First-principles data

When Ag3Ir (Pm-3m) is calculated with r²SCAN (remark: doubtful: it includes the strain energy of another functional's geometry), the enthalpy of mixing ΔH_mix with respect to pure Fm-3m iridium and Fm-3m silver is 416.3 meV/atom.